crystal  symmetry  case  theory  remark  result
K2TlVSe4  I-42m, no. 121  uniaxial ε_[001] = +2%, ε⊥ = 0  r2SCAN  -  min. optical phonon freq. at Γ (imag. as negative) 41.32 cm⁻¹
BaCaAg2Te2F2  P4mm, no. 99  -  PBEsol  -  cell volume per atom 22.0 Å3/atom
monoclinic BaCO3  P21/m  at 4 GPa  PBEsol  doubtful: it relaxed to a cell whose proportions differ from the given one's by over 8%  calculated band gap 4.43 eV
MgCd2SSe2  Immm  -  PBEsol  -  cell volume per atom 20.8 Å3/atom
MgScRuCu  F-43m  -  MACE-MPA-0 (machine-learned potential)  -  cell volume per atom 16.0 Å3/atom
Ti5S2Se6Te2  P3m1  -1% biaxial strain in the (0001) plane  LDA  -  DOS near EF (about ±0.4 eV) 0.458 states/eV per atom
MgCdHgTe3  P-4m2  -  PET-OMAD-S (machine-learned potential)  -  single-crystal elastic constant C44 14.99 GPa; Hill-averaged Poisson ratio 0.375; longitudinal acoustic velocity (polycrystalline average) 2.962 km s⁻¹; transverse wave speed cT in a polycrystalline solid 1.324 km s⁻¹; elastic-constant Debye temperature TD 137.2 K
Al2BAs3  P3m1, no. 156  under uniaxial strain of +1% in the [0001] direction  LDA  -  calculated band gap 0.50 eV
AlGe  Cm, no. 8  -  HSE06  -  calculated band gap 0.00 eV
Hf2SnS4Se2  Cm  -  SevenNet-0+D3(BJ) (machine-learned potential)  -  cell volume per atom 22.4 Å3/atom
Al2Ga2N3As  Cm, no. 8  -  HSE06  -  E_mix (ref. Ga4N3As and Al4N3As, both Cm) -25.07 meV atom⁻¹
Na2MgZrSe4  P2/m  +1% biaxial strain in the (010) plane  r2SCAN  -  E_strained − E_unstrained 1.302 meV atom⁻¹; average in-plane stress (tensile positive) 0.890 GPa